Simulation summary

compound; symmetry; method; remark; formation energy [eV/atom]
BaRhIrSn₂; I-4m2; DFT-LDA; -; -0.53
BaAg₂Al₃; P6/mmm; DFT (PBEsol); -; -0.28
Mg₄NbBiN₆; Cm; r2SCAN meta-GGA; doubtful: two programs disagree under PBEsol; -0.68
Lu2AsTe; R-3m; r2SCAN+SOC; -; -1.57
ordered La₃PSe₁.₅S₀.₅; C2; r2SCAN+D4+SOC; doubtful: it includes the strain energy of another functional's geometry; -2.22
Pb₄GeTe₅; Immm; HSE06 hybrid DFT; -; -0.36
Zr5TiSn2; I4/mmm; r2SCAN meta-GGA; -; -0.37
RbTlSe; R3m; MACE-MPA-0 (machine-learned potential); -; -0.75
SrAg₂Se₂; P-3m1; DFT-LDA; doubtful: it includes the strain energy of another functional's geometry; -0.82
Na₂TiTeO₆; R3; RPA@r2SCAN; -; -2.12
CaPtSi; P4/nmm; HSE06 hybrid DFT; -; -0.83
TiMnRu₂; P4/mmm; DFT (PBEsol); -; -0.34
Sr₂BaIn; P4mm; DFT-LDA; -; -0.25
Ag2ZnSnSe3S; Cm; rev-vdW-DF2; doubtful: it includes the strain energy of another functional's geometry; -0.33
ordered CdS₀.₂Se₀.₆Te₀.₂; R3m; DFT-LDA; doubtful: it includes the strain energy of another functional's geometry; -0.50
Ti3WN2; Imma; r2SCAN+SOC; -; -1.14
IrSb2; Fm-3m; MACE-MPA-0 (machine-learned potential); -; -0.20
Ga4Te3SSe2; Cm; revTPSS; doubtful: it includes the strain energy of another functional's geometry; -0.42
SrAuO₂; C2/m; r2SCAN+D4; -; -1.71
Zr₂RuHg; P4/mmm; DFT (PBEsol); -; -0.43
ordered Mg₀.₂₅Cd₀.₇₅S₀.₅Se₀.₅; R3m; r2SCAN+D3(BJ)-ATM; doubtful: it includes the strain energy of another functional's geometry; -0.98
SrAg₂AlGe; Imm2; DFT (PBEsol); -; -0.34
Rb₂SnF₂Cl₄; C2/m; WC; doubtful: it includes the strain energy of another functional's geometry; -1.94
InGaB3N5; Cm; MACE-MPA-0 (machine-learned potential); -; -0.43
Fr2CaCl4; I4/mmm; DFT (PBEsol); -; -2.22
InCdBiBr₅Cl; P1; DFT (PBEsol); -; -0.91
Zr2Ag3; P4/nmm; MACE-MPA-0 (machine-learned potential); -; -0.07
Ga₇P₄As₂Sb; R3m; HSE06 hybrid DFT; doubtful: it includes the strain energy of another functional's geometry; -0.42
Ti₃SeS₅; R3; rVV10; -; -1.38
ordered Ac₂NOBr₀.₅Cl₀.₅; C222; SevenNet-0 (machine-learned potential); -; -2.35
CsKLi2ZrSe4; P2; PET-OMAD-S (machine-learned potential); -; -1.29
MgPtCu₄; F-43m; DFT (PBEsol); -; -0.19